Simulation summary

- Ag (Fm-3m, no. 225), He on an interstitial site at the 90° (edge) 1/2⟨110⟩ dislocation, Burgers vector b = 1/2⟨110⟩, ξ = ⟨112⟩, glide on (111), linear defect density of 1 per 9.9 Å: PBEsol distance from He to its nearest atom (at the core) 2.12 Å, Löwdin charge of He (at the core) 0.04 e, distance of its best site from the core's centre 5.6 Å, excess Voronoi volume of its best site in the clean core 3.8 %